Calculated properties

the TS of the ligand exchange SiH$_3$OCH$_3$(g) + BH$_3$(g) → SiH$_4$(g) + BH$_2$OCH$_3$(g) (via the spin-singlet route) was studied in ωB97X-D3(BJ), where its distance between the B and O atoms of the bond being made equals 1.48 Å and its Mayer bond order of the forming B-O bond equals 0.84.